Computed values

gas-phase dissociative ionization e⁻ + AlF3(NCMe) → AlF2(NCMe) + F⁺ + 2 e⁻, NCMe: acetonitrile by ωB97M-V//ωB97X-D3(BJ) (remark: not checked against measurements) → thermochemical threshold at 0 K 24.65 eV
the gas-phase dissociative ionization e⁻ + Rh(O)H → RhH⁺ + O + 2 e⁻ by PBE0-D3(BJ)//ωB97X-D3(BJ) (remark: not checked against measurements) → thermochemical threshold at 0 K 12.15 eV
gas-phase dissociative ionization e⁻ + RhCp(CO)(py) → Rh(CO)(py) + Cp⁺ + 2 e⁻, py: pyridine by B2GP-PLYP-D3(BJ)//ωB97X-D3(BJ) (remark: not checked against measurements) → thermochemical threshold at 0 K 11.42 eV
gas-phase ionizing electron–SiCl2(NiPr2) collision yielding SiCl2 + NiPr2⁺ + 2e (fragment ion rearranged) by PBE0-D3(BJ)//ωB97X-D3(BJ) (remark: not checked against measurements) → thermochemical threshold at 0 K 7.41 eV
gas-phase EI fragmentation TaH2 + e⁻ → [TaH]⁺ + H + 2e⁻ by r2SCAN-D4//ωB97X-D3(BJ) (remark: not checked against measurements; a ground state's spin is unsure) → thermochemical threshold at 0 K 10.12 eV
gas-phase ion-pair formation e⁻ + MoMe(CO) → MoMe⁻ + CO⁺ + e⁻ by ωB97M-V//ωB97X-D3(BJ) (remark: not checked against measurements) → thermochemical threshold at 0 K 14.55 eV
dissociative electron capture by gaseous CrO2(OH) to give CrO(OH) + O⁻ by B2GP-PLYP-D3(BJ)//ωB97X-D3(BJ) (remark: not checked against measurements; spin-contaminated) → thermochemical threshold at 0 K 2.35 eV
the gas-phase ion-pair formation e⁻ + SMe → CH3⁺ + S⁻ + e⁻, parent molecule: methanethiyl radical by PBE0-D3(BJ)//ωB97X-D3(BJ) (remark: not checked against measurements) → thermochemical threshold at 0 K 11.09 eV
gas-phase electron-impact dissociative ionization e + AsH2(SH) → AsH2⁺ + SH + 2e by r2SCAN-D4//ωB97X-D3(BJ) (remark: not checked against measurements) → thermochemical threshold at 0 K 12.17 eV
gas-phase dissociative electron attachment e⁻ + GeMe3(vinyl) → GeMe2(vinyl) + CH3⁻ by ωB97M-V//ωB97X-D3(BJ) (remark: not checked against measurements) → thermochemical threshold at 0 K 3.33 eV
gas-phase dissociative ionization e⁻ + GeMe3(OtBu) → GeMe2(OtBu) + CH3⁺ + 2 e⁻ by ωB97M-V//ωB97X-D3(BJ) (remark: not checked against measurements) → thermochemical threshold at 0 K 13.12 eV
gas-phase DEA reaction CoI(CO) + e⁻ → Co(CO)⁻ + I by r2SCAN-D4//ωB97X-D3(BJ) (remark: not checked against measurements) → thermochemical threshold at 0 K 2.47 eV